Calculated properties

With HSE06+D3, we obtain for C2F4 (space group #14) (at p = 2 GPa) a lattice constant a of 4.339 Å, a lattice constant b of 5.866 Å, a lattice constant c of 6.096 Å, a density of 2.436 g/cm³, a mean distance to the nearest neighbour of 1.315 Å and a shortest distance from F to its first shell of neighbours of 1.316 Å.